- ReI₃ (space group P2₁/m): r2SCAN+rVV10 energy separation between the two highest valence bands 0.00 eV
- BiRa₂CsO₅ (space group Immm): DFT (r2SCAN) energy separation between the two highest valence bands 0.08 eV
- AuCsI₂Br (space group I4/mmm): r2SCAN+rVV10 energy separation between the two highest valence bands 0.47 eV
- BeTlRbBr₄ (space group P2₁/m): r2SCAN+rVV10 energy separation between the two highest valence bands 0.00 eV
- C₄₈H₂₀Cl₄ (space group P1̄): r2SCAN+rVV10 energy separation between the two highest valence bands 0.01 eV
- VK₃O₃Se (space group R3c): DFT (r2SCAN) energy separation between the two highest valence bands 0.00 eV
- In₃Tl₂CsF₁₂ (space group R3̄m): DFT (r2SCAN) energy separation between the two highest valence bands 0.00 eV
- C₁₃H₁₃BrN₂O₂ (space group P2₁): r2SCAN+rVV10 energy separation between the two highest valence bands 0.14 eV
- V₂InYO₈ (space group I4̄m2): DFT (r2SCAN) energy separation between the two highest valence bands 0.15 eV
- C₁₆H₁₃NO₃S (space group P1̄): r2SCAN+rVV10 energy separation between the two highest valence bands 0.11 eV
- C18H16F4N2 (space group P-1): r2SCAN+rVV10 energy separation between the two highest valence bands 0.00 eV
- BeKCsBr₄ (space group P2₁/m): r2SCAN+rVV10 energy separation between the two highest valence bands 0.00 eV